Calculated properties

When a Zn atom (with a share of the trapped electrons; neighbours O at 1.99, 2.02, 2.04 and 2.19 Å; nearest metal In at 2.73 Å; 2.15 Å from the defect) at an O vacancy (charge 0; the missing O was bonded to 2 In, 1 Ga and 1 Zn; nearest metals In at 2.1 Å, Zn at 2.2 Å, In at 2.3 Å, Ga at 2.4 Å and Zn at 3.3 Å) in amorphous InGaZnO4 is calculated with r2SCAN ΔSCF (remark: not checked against measurements; a learned potential made the glass), the ΔE_B(Zn 2p) with respect to the pristine-film Zn average is -0.29 eV.